{"formula": "amorphous Y₂O₃ with one added Ru atom", "case": "q = -1, midgap Fermi level, mean over the most stable site in each supercell", "xc": "r²SCAN+rVV10 on r²SCAN geometries", "remark": "not checked against measurements; a learned potential made the glass; charge or spin leaves the guest in some cells; the glass settled further in some cells", "solution energy (against bulk Ru) [eV]": 4.62, "solution energy (against a free Ru atom) [eV]": -2.05}
{"formula": "monoclinic ZrO₂", "sg": "P2₁/c, #14", "case": "Bi incorporated on the Zr sublattice, charge 0, spin 1/2, about C1 symmetry, nucleus: Bi with 7 O at 2.13 to 2.43 Å, part of the defect and with the most spin", "xc": "PBEsol on HSE06 geometries", "remark": "this charge is never the stable one", "net spin on the atom (in its Voronoi cell) [electrons]": 0.201}
{"formula": "near-interface nitrogen vacancy in a-Al₂O₃/a-Si₃N₄", "case": "3-coordinated site (all Si) in amorphous Si₃N₄, 1.2 Å away from interface 2", "xc": "TASK", "remark": "one site in one model; a metastable level in HSE06; the defect moves or rebonds away from this site; the same calculation in HSE06 missed its lab check", "transition level above valence band of amorphous Si3N4 (+1/0) [eV]": 2.12, "transition level above valence band of amorphous Si3N4 (0/-1) [eV]": 1.79}
{"formula": "cleavage of SiH₃Cl* into SiH₂Cl* and H* on NiSi(111) with Ni/Si termination and 1.9 preadsorbed EtCp per nm²", "case": "1.54 nm² surface supercell", "xc": "rev-vdW-DF2", "remark": "this method missed its lab check on clean surfaces' barriers; no saddle, as the path falls straight to the products", "energy of the proposed path's top above the separately adsorbed products [eV]": 1.27, "energy of the proposed path's top relative to the gas-phase reactant [eV]": -0.39}